Computed values

layered hexagonal (held flat) AlN with B on 4.17% of the cation sites, stress-free, one quasi-random Al46B2N48 cell
functional: PBEsol
remark: the same calculation in HSE06 missed its lab check
calculated band-gap energy (counting any defect levels): 3.0 eV

quartz (SiO<sub>2</sub>) in P3<sub>2</sub>21, no. 154, substitutional F impurity at the O site (F<sub>O</sub>)
functional: r²SCAN
shortest F–Si separation, defect charge -1: 1.71 Å
magnitude of the F displacement from its lattice site for defect charge -1: 1.40 Å

RuO(acac)(ads) on Ru(10-11), acac: acetylacetonate
functional: optB88-vdW//rev-vdW-DF2
remark: the same calculation in rev-vdW-DF2 missed its lab check
energy of formation from Ru(s), CH<sub>4</sub>(g), H<sub>2</sub>O(g) and H<sub>2</sub>(g): 3.38 eV

CCHCHCC* dissociation into CHCHCC* and C* on the Al/Rh-terminated RhAl(110) surface
functional: r2SCAN+rVV10//rev-vdW-DF2
remark: the same calculation in rev-vdW-DF2 missed its lab check; the barrier may be too low, as DFT didn't follow the whole path
E<sub>TS</sub> − E<sub>IS</sub>, with the adsorbed reactant as initial state: 1.99 eV

scission of the germanium–oxygen bond in GeF<sub>3</sub>-OSiH<sub>3</sub> (a molecular model for the oxide of SiGe) by HCl in water, reactants plus 3 explicit H2O, preformed etchant complex conc. 1 M, associative mechanism
functional: ωB97M-V/SMD//B3LYP-D4
remark: this method missed its lab check; no saddle was found, so a constrained structure stands in for it
ΔE<sub>elec</sub> of TS1 (Ge-Cl formation) vs. separated reactants: -26.0 kJ mol⁻¹

reaction C2H6* → 2 CH3* on Al-terminated θ-CuAl2(001)
functional: harmonic transition-state theory on rev-vdW-DF2
remark: this method missed its lab check on barriers
log10 k<sub>fwd</sub> (s⁻¹) at 200 °C: -16.2
log10 k<sub>fwd</sub> (s⁻¹) at 300 °C: -11.2
log10 k<sub>fwd</sub> (s⁻¹) at 400 °C: -7.8
base-10 logarithm of the per-site reverse rate constant in s⁻¹ at 300 °C and unit coverages: -13.1
log10 of the reactive sticking coefficient at 300 °C: -23.2

P42/nmc tetragonal Hf<sub>0.5</sub>Zr<sub>0.5</sub>O<sub>2</sub>, La on 6.25% of cation sites, compensating O vacancies on 1.56% of O sites, -1% biaxial strain relative to the polar phase's (001) plane, lowest-energy orientation for this phase, one Hf<sub>15</sub>Zr<sub>15</sub>La<sub>2</sub>O<sub>63</sub> SQS cell
functional: r2SCAN+rVV10
effective coordination number of lanthanum: 7.2
average bond length of La: 2.415 Å
effective coordination number of hafnium: 6.4
average bond length of Hf: 2.120 Å
effective coordination number of zirconium: 6.7
average bond length of Zr: 2.149 Å

Ga,Ta-codoped polar orthorhombic Hf<sub>0.5</sub>Zr<sub>0.5</sub>O<sub>2</sub> (Pca2₁) with 12.5% Ga and 12.5% Ta on the cation sites, zero pressure, one Hf<sub>12</sub>Zr<sub>12</sub>Ga<sub>4</sub>Ta<sub>4</sub>O<sub>64</sub> SQS
functional: r2SCAN+rVV10
average Born effective charge of Ga: 3.60 e
average Born effective charge of Hf: 5.27 e
average Born effective charge of Zr: 5.32 e
average Born effective charge of Ta: 6.20 e
average Born effective charge of O: -2.60 e

single Cu adatom on the W(110) surface alloy with 25 at.% Pt in the outermost layer
functional: transition-state theory on r2SCAN+rVV10
remark: not checked against measurements; the added element's arrangement is assumed
hopping rate per path in the easiest direction at 25 °C: 290000 s⁻¹
hopping rate per path in the easiest direction at 100 °C: 6.6e+06 s⁻¹
hopping rate per path in the easiest direction at 250 °C: 2.4e+08 s⁻¹
hopping rate per path in the easiest direction at 400 °C: 1.7e+09 s⁻¹

3C-SiC in F-43m, interstitial P
functional: r2SCAN with HSE06 band edges
remark: a lower state may be missing; the guest may have taken a host atom's site
most positive thermodynamically stable charge state: 5 e

gas-phase ion-pair formation e⁻ + Si(iPr)F2 → SiF2⁻ + iPr⁺ + e⁻
functional: r2SCAN-D4//ωB97X-D3(BJ)
remark: not checked against measurements
minimum energy thermochemically required for the reaction at 0 K: 8.49 eV

Mo in Im-3m, no. 229, Ga on Mo's site at the 1/2⟨111⟩ screw dislocation, b = 1/2⟨111⟩, line direction ⟨111⟩, defect spacing of 8.1 Å along the line
functional: PBEsol
bulk value of the shortest Ga bond length: 2.74 Å
Löwdin charge of Ga in the bulk: -0.84 e

elementary step cyclo[C(CH<sub>3</sub>)(SiCl)CHCHCHCH]* → cyclo[C(CH<sub>3</sub>)(Si)CHCHCHCH]* + Cl* over Si-terminated PtSi(011) (lattice parameters b < a < c)
functional: harmonic transition-state theory on RPBE//rev-vdW-DF2
remark: the surface itself rearranges
log10 k<sub>fwd</sub> (s⁻¹) at 200 °C: 9.0
log10 k<sub>fwd</sub> (s⁻¹) at 300 °C: 9.7
log10 k<sub>fwd</sub> (s⁻¹) at 400 °C: 10.1

the reactant complex of the gas-phase ligand exchange ZnCl2 + AlH(CH3)2 → ZnHCl + Al(CH3)2Cl, singlet
functional: ωB97X-D3(BJ)
zinc–chlorine distance for the bond that the reaction cleaves: 2.30 Å
MBO(Zn–Cl) for the bond broken during the reaction: 0.61
aluminum–hydrogen distance for the bond that the reaction cleaves: 1.58 Å
MBO(Al–H) for the bond broken during the reaction: 0.96
r(Zn–H) for the bond made in the reaction: 3.65 Å
zinc-hydrogen bond order from Mayer analysis for the bond that the reaction forms: 0.00

CH3CHCH2 adsorbed on Si-terminated TaSi2(10-12)
functional: rev-vdW-DF2
change in zero-point vibrational energy (ZPVE) upon adsorption: 0.03 eV
Bader net charge Q<sub>ads</sub>: -1.21 e
adsorbate-induced work function change, one adsorbate per 1.53 nm²: -0.38 eV
harmonic ν<sub>max</sub> of the adsorbate: 2998 1/cm

Cu substituting for Al at the coincidence interface of Al-terminated θ-CuAl2(001) with TiN(001), 0.72 nm² per antisite atom, 1:4 surface unit cells, rotation angle 0°, misfit strains of 0.3% and 0.3% taken up by TiN
functional: r²SCAN
remark: not checked against measurements; an idealized interface, with no sites tried inside the TiN; the antisite atom relaxes over 1 Å off that site
minimum segregation energy over all sites, relative to a substitutional site in bulk CuAl<sub>2</sub> (negative if bound): -0.38 eV

the reaction cyclo[CH(SiH3)CHCHCHCH]* → (Cp)* + SiH3* on Si-terminated CoSi2(111)
functional: harmonic transition-state theory on RPBE//rev-vdW-DF2
base-10 logarithm of the per-site reverse rate constant in s⁻¹ at 300 °C and unit coverages: -0.8
log10 of the reactive sticking coefficient at 300 °C: -17.3

TaNiP<sub>2</sub> in Pnma, no. 62, r2SCAN-relaxed structure, b < a < c
functional: PBEsol
ρ₀λ product along a (constant mean free path approximation): 20.6 ×10⁻¹⁶ Ω m²
b-axis ρ₀λ figure of merit in the constant-mean-free-path approximation: 23.5 ×10⁻¹⁶ Ω m²
ρ₀λ product along c (constant mean free path approximation): 34.0 ×10⁻¹⁶ Ω m²
ρ×λ figure of merit (constant mean free path, from the isotropic average of the conductivity tensor): 24.9 ×10⁻¹⁶ Ω m²

gaseous ZrOCl2, name: dichlorooxozirconium
functional: r2SCAN-D4//ωB97X-D3(BJ)
remark: not checked against measurements
first vertical ionization energy: 10.79 eV
IP_ad: 10.34 eV
vertical first electron affinity: 1.93 eV
adiabatic EA: 2.11 eV
vertical photodetachment energy of the anion: 2.22 eV

Pt<sub>5</sub>Bi<sub>8</sub>I<sub>3</sub> in C2/m, no. 12, structure optimized with r2SCAN, axes chosen so that a > c > b
functional: LAK + Boltzmann transport with a constant mean free path
remark: the same calculation in r2SCAN missed its lab check; without dispersion, so weakly bound layers or chains may lie too far apart; so anisotropic that a polycrystal's value can lie far from the mean
direction-averaged ordinary low-field Hall coefficient R<sub>H</sub> at 295 K (negative for electrons): 23.2 ×10⁻¹⁰ m³/C

gas-phase silylation Ir(acac)(cod) + SiH4 → Ir(SiH3)(cod) + Hacac, Hacac: acetylacetone (enol), acac: acetylacetonate, cod: 1,5-cyclooctadiene
functional: r2SCAN-D4//ωB97X-D3(BJ)
remark: not checked against measurements
singlet TS enthalpy at 298 K with respect to the isolated reactants (step 1 of 2): 14.5 kJ mol⁻¹

e + SiHFClBr → Cl + SiHFBr+ + 2e (dissociative ionization, gas phase)
functional: PBE0-D3(BJ)//ωB97X-D3(BJ)
remark: not checked against measurements
minimum energy thermochemically required for the reaction at 0 K: 12.73 eV

amorphous Si<sub>42</sub>C<sub>10</sub>O<sub>64</sub> cell representing H-free SiOC with 9 at.% C, reaction Si-C + HF → Si-F + H-C of one molecule with one Si-C bond, single site chosen for low TS energy, bond length: 2.05 Å, attacked Si coordination: 2 O + 2 C, leaving C coordination: 4 Si, angles to the bond at that C: 100°, 101°, 113°
functional: PBE0-D3(BJ) on r2SCAN+rVV10 geometries
remark: the glass is a bond-switching model
calculated zone-center band gap of the bare supercell before adding the molecule: 6.71 eV
calculated Γ–Γ gap of the periodic cell at the reactant-complex geometry: 6.71 eV
calculated E<sub>LUMO</sub> − E<sub>HOMO</sub> at Γ for the TS cell: 6.00 eV
calculated E<sub>g</sub>(Γ) of the product cell: 6.86 eV

wurtzite AlN with B on 8.33% of the cation sites, (0001) film at +3% biaxial strain, one quasi-random Al44B4N48 cell
functional: r²SCAN
remark: the same calculation in HSE06 missed its lab check
calculated band-gap energy (counting any defect levels): 4.4 eV

pair of neutral Al and Au atoms in vacuum, lowest-energy state found, with respect to the isolated atoms
functional: scalar-relativistic r2SCAN
remark: not checked against measurements
pair interaction energy at an interatomic distance of 2 Å: -2.742 eV

fluorine-on-oxygen substitutional defect in amorphous indium-gallium-zinc oxide (In:Ga:Zn molar ratio of 4:1:1), mean over sites, Fermi level at the conduction band minimum, against ½F<sub>2</sub> and ½O<sub>2</sub>
functional: DD-PBE0
remark: a learned potential made the glass; not checked against measurements; the sites that gave a value needn't be typical; some sites trap no further electrons; some of its traps are shallow in r2SCAN, and may ionise in a larger cell
formation energy in charge state -1: 0.87 eV

layered hexagonal (held flat) GaN with Y on 16.7% of the cation sites, clamped to the wurtzite phase's (0001) plane at -2% biaxial strain, one quasi-random Ga40Y8N48 cell
functional: HSE06 on r2SCAN+rVV10 geometries
remark: not checked against measurements
total energy difference with respect to the wurtzite-phase film: 511.8 meV per formula unit

splitting of GeF<sub>3</sub>-OSiH<sub>3</sub> (model cluster for the oxide of SiGe) at its Ge–O bond by HF together with H<sub>3</sub>O⁺ in aqueous medium, reactants plus 3 explicit H2O, preformed etchant complex conc. 1 M, associative mechanism
functional: ωB97M-V/SMD//B3LYP-D4
remark: this method missed its lab check
relative Gibbs energy of the pre-reactive complex (25 °C, separated reactants as zero): 41.9 kJ mol⁻¹
Gibbs free energy at 25 °C of adduct intermediate Int1 referenced to the infinitely separated reactants: -5.1 kJ mol⁻¹
ΔG<sub>TS2</sub> (Ge-O bond forming + H transfer, T = 25 °C, relative to the free reactants): 7.1 kJ mol⁻¹
Gibbs free energy change from the separated reactants to the second intermediate, an adduct, at 25 °C: -18.9 kJ mol⁻¹
Gibbs energy of the third reaction intermediate (adduct) minus the summed Gibbs energies of the individual reactants at 25 °C: -26.1 kJ mol⁻¹
free energy of the product complex with respect to the isolated reactants at 25 °C: -18.8 kJ mol⁻¹

gaseous In(C5Me5)
functional: PBE0-D3(BJ)
molecular dipole moment: 0.14 D
HOMO energy, E<sub>HOMO</sub>: -5.74 eV
calculated HOMO/LUMO gap, ΔE<sub>H</sub>-L: 5.17 eV
zero point energy: 580.0 kJ mol⁻¹
entropy at 298 K and standard pressure: 474 J/(mol K)
harmonic frequency of the strongest IR band: 3031 1/cm

aqueous-phase Si–H scission of Si(OH)F<sub>2</sub>-H by the HF<sub>2</sub>⁻ ion, extra explicit waters: 3, etchant: 1 M, mechanism: associative
functional: DLPNO-CCSD(T)/CBS//B3LYP-D4 plus ωB97M-V/SMD solvation
remark: this method missed its lab check
free energy of activation ΔG<sub>act</sub> (25 °C, max. rise from reactants or any prior minimum, even off-path): 61.5 kJ mol⁻¹
log10 of the per-bond transition state theory rate in s⁻¹ at 25 °C in 1 M etchant: 2.0

aqueous [Co(CO3)(H2O)4], distorted octahedral, quartet, ligand bound by 2 O; ligand, in any protonation state: carbonate
functional: B3LYP-D4/C-PCM with no outer waters
shortest Co–O bond distance to the ligand: 2.088 Å
longest bond length from Co to the ligand's O: 2.094 Å
d<sub>min</sub>(Co–OH2): 2.132 Å
Co–H2O bond length (max): 2.168 Å

C in Fd-3m, interstitial Mn, in the lowest form on its migration path
functional: PBEsol
remark: the same calculation in r2SCAN missed its lab check
defect relaxation volume for q = 0: 15.7 Å³